First-principles data

Ba2FeTaO6 in P4/mmm, H substituting for O (next to 2 Fe), 4.17% H
functional: DFT (LDA)
remark: doubtful
net spin magnetisation per cell: 11.92 μB
largest single-site spin moment (m_max): 3.054 μB

TaNbCo4 in #216, neutral Co-on-Ta antisite (CoTa), 24-atom cell
functional: DFT-PBEsol
remark: doubtful
net spin magnetisation per cell: 5.753 μB

Li6Hf2O7 in #15, substitutional vanadium on the Hf site, 1 in 4
functional: DFT-PBE
net spin magnetisation per cell: 0.999 μB

In3Ga4AlP8 in Pm, Ru substituting for Ga (site 2 of 4), 1 in 8
functional: DFT-PBE
remark: doubtful: the moment doesn't fit the electron count, so bands are partly filled on this k-mesh
net spin magnetisation per cell: 0.778 μB
largest single-site spin moment (m_max): 0.266 μB

Ba3ZrSn2O9 in P4/mmm, K substituting for Ba (site 1 of 2), 1 in 6
functional: DFT-PBEsol
remark: doubtful
net spin magnetisation per cell: 0.312 μB
largest single-site spin moment (m_max): 0.020 μB

Mo4SSe7 in #156, neutral Mo monovacancy (VMo) (site 4 of 4), 36-atom cell
functional: LAK
remark: doubtful: the moment doesn't fit the electron count, so bands are partly filled on this k-mesh
net spin magnetisation per cell: 0.750 μB
largest single-site spin moment (m_max): 0.144 μB

MoSSe in #187, neutral Mo monovacancy (VMo) (next to 6 S), 24-atom cell
functional: DFT-PBE
remark: doubtful: the moment doesn't fit the electron count, so bands are partly filled on this k-mesh
net spin magnetisation per cell: 1.834 μB
largest single-site spin moment (m_max): 0.255 μB

ScInN2 in #166, neutral In monovacancy (VIn), under +2% of biaxial strain in the (0001) plane ({111} on the underlying cubic axes), 28-atom cell
functional: DFT-PBEsol
remark: doubtful: the moment doesn't fit the electron count, so bands are partly filled on this k-mesh
net spin magnetisation per cell: 0.704 μB
largest single-site spin moment (m_max): 0.074 μB

SnSi13 in R3, neutral Si vacancy (site 1 of 5), 42-atom cell
functional: DFT (r2SCAN)
remark: doubtful
net spin magnetisation per cell: 0.500 μB
largest single-site spin moment (m_max): 0.035 μB

CaHgOS in P63mc, F substituting for O, under +1.6% of biaxial strain in the (0001) plane (on the ordered crystal's own axes), 25% F
functional: DFT (LDA)
remark: doubtful
net spin magnetisation per cell: 0.176 μB
largest single-site spin moment (m_max): 0.040 μB

In3Ga2AlN6 in #156, neutral N monovacancy (VN) (site 2 of 6), 36-atom cell
functional: AM05
remark: doubtful
net spin magnetisation per cell: 0.000 μB
largest single-site spin moment (m_max): 0.000 μB

Na2SnWO6 in R-3, Nb substituting for W, 1 in 4
functional: DFT-PBEsol
remark: doubtful
net spin magnetisation per cell: 0.290 μB
largest single-site spin moment (m_max): 0.019 μB

CsRbFCl in #99, neutral Cl monovacancy (VCl), 32-atom cell
functional: DFT-PBE
net spin magnetisation per cell: 1 μB
largest single-site spin moment (m_max): 0.015 μB

InSc2N3 in #156, substitutional O on the N site (ON) (next to 4 Sc), 8.33% O
functional: DFT (LDA)
remark: doubtful: the moment doesn't fit the electron count, so bands are partly filled on this k-mesh
net spin magnetisation per cell: 0.554 μB
largest single-site spin moment (m_max): 0.062 μB

WMoSTe3 in #156, substitutional Nb on the Mo site (NbMo), 1 in 4
functional: r²SCAN0
remark: doubtful
net spin magnetisation per cell: 0.500 μB
largest single-site spin moment (m_max): 0.114 μB

MgScSe2I in #119, substitutional Ti on the Sc site (TiSc), 1 in 5
functional: DFT (r2SCAN)
net spin magnetisation per cell: 1 μB
largest single-site spin moment (m_max): 0.884 μB